According to r2SCAN with HSE06 band edges, the O_Sn defect in inverse perovskite Ca3SnO (remark: further charges may be stable) has a no. of unpaired e⁻ (charge +1) of 1 and a no. of unpaired e⁻ (charge 0) of 0.00.